Computed values

We ran MACE-MPA-0 (machine-learned potential) on W_{Nb} in hexagonal SbNbS4 (P-6m2) (1 in every 4 substituted) (remark: doubtful: it includes the strain energy of another functional's geometry) and found that its energy of substitution is 0.76 eV. We ran PBE on Pb2HfTiO6 (Pmm2) and found that its calculated maximum bandgap in the neighbourhood of the Fermi energy is 2.359 eV and its calculated energy gap between occupied and unoccupied states is 2.359 eV. When P_{O} (site 3 of 4) in orthorhombic ZnSiO3 (Imm2) (1 in every 30 substituted) is calculated with BLYP (remark: doubtful: it includes the strain energy of another functional's geometry), the energy of substitution is 5.84 eV. We ran HSE06 on Se substituting for I (site 1 of 2) in 4H-CdI2 (P63mc) (1 in 16) (remark: doubtful) and found that its net spin magnetisation per cell is 1 μB. We ran PBE on V_{Si}^× (site 5 of 5) in monoclinic NbW2GeSi5 (Cm) (supercell of 27 atoms) and found that its density of states within about 0.4 eV of the Fermi energy is 0.360 states/eV per atom. When a (100) slab of orthorhombic InGaAlAs3 (Imm2) (thickness t = 8.2 Å) is calculated with HSE06@PBE, the VBM depth below vacuum is 5.34 eV. When a (100) slab of tetragonal TaNbTe8 (P422) (thickness t = 13.0 Å) is calculated with LDA, the work function Φ is 4.91 eV. We ran r2SCAN on MgZnGe4O10 (Amm2) and found that its a is 9.772 angstrom, its lattice constant b is 3.584 angstrom and its lattice constant c is 9.704 angstrom.